Calculated properties

[transition-state theory on rev-vdW-DF2//r2SCAN+rVV10] bare W(110), reaction Mo(NtBu)2(NMe2)2 → Mo(NtBu)(NMe2)2* + NtBu* (Mo(NtBu)2(NMe2)2 = bis(tert-butylimido)bis(dimethylamido)molybdenum) at a full inhibitor layer of butanethiol (bound by BuSH → C4H9S* + ½ H2; 6.1 per nm²), less one molecule per cell,, 1.48 nm² cell, gas at 10 Pa (remark: not checked against measurements; a surface atom is drawn up, over an unknown barrier; from a constrained structure, not a true saddle; its electronic state is in doubt; the reference layer relaxed to a lower form; with estimated vibrations): common logarithm of the forward reaction rate coefficient (per second, from the adsorbed state) at 250 °C = -66.3
[transition-state theory on rev-vdW-DF2//r2SCAN+rVV10] bare (100) face of TiN, reaction Ru(chd)(CO)3 → C9H7O3Ru* + H* (by C-H scission, on the surface's metal atoms; Ru(chd)(CO)3 = tricarbonyl(1,3-cyclohexadiene)ruthenium) at a full inhibitor layer of aniline (bound by aniline → C6H6N* + ½ H2; 4.5 per nm²), 1.78 nm² supercell, gas pressure 10 Pa (remark: not checked against measurements; from a constrained structure, not a true saddle; with estimated vibrations): common logarithm of the forward reaction rate coefficient (per second, from the adsorbed state) at 250 °C = -34.7